| crystal | symmetry | case | theory | remark | result |
|---|---|---|---|---|---|
| orthorhombic perovskite O<sub>3</sub>ScY | - | H at an interstitial site (H<sub>i</sub>), optimal growth conditions for forming the defect | r2SCAN with HSE06 band edges | further charges may be stable | energy of formation for net charge +1 with the electron chemical potential at the VBM -1.75 eV; energy of formation for net charge -1 with the electron chemical potential at the VBM 6.32 eV |
| La6SbO12 | R-3 | (10-11) surface, ending in O over LaO | r²SCAN | - | E<sub>surf</sub> 0.94 J/m² |
| ZrFe6Ge6 | P6/mmm | (10-11) surface, ending in 2 Ge over 3 Fe | r²SCAN | - | E<sub>vac</sub> − E<sub>F</sub> 4.60 eV |
| Cs2PdSb2 | Cmcm | (110) surface, ending in Cs over Sb and Cs, from the bulk band edges | r2SCAN+rVV10 | - | electron affinity χ 1.70 eV |
| SrCo2Al9 | P6/mmm | (11-20) surface, ending in half a plane of Al over 2 Al and SrCo2Al3 | r²SCAN | - | perpendicular relaxation of the outermost aluminum atoms away from the slab's central plane -0.18 Å |
| hexagonal CuGeSc | P-62m, no. 189 | neutral Ge vacancy (VGe), under Ge-rich growth conditions, 1a site at x = 0, y = 0, z = 0 | r²SCAN | - | formation energy E<sub>f</sub> 2.62 eV |
| (100)-oriented orthorhombic Ag<sub>4</sub>Sb<sub>4</sub>Sr<sub>3</sub> surface | Immm, no. 71 | top layer Ag4Sb4Sr3, then Ag4Sb4Sr3 | r2SCAN+rVV10 | - | perpendicular relaxation of the outermost strontium atoms away from the slab's central plane -0.09 Å; perpendicular relaxation of the outermost silver atoms away from the slab's central plane -0.20 Å; perpendicular relaxation of the outermost antimony atoms away from the slab's central plane 0.14 Å |
| orthorhombic CoMn<sub>2</sub>Sn | Imm2, no. 44 | neutral Mn vacancy (VMn), 2b position, fractional coordinates (0, 0.5, 0.25), manganese-rich conditions | r²SCAN | - | formation energy E<sub>f</sub> 0.47 eV |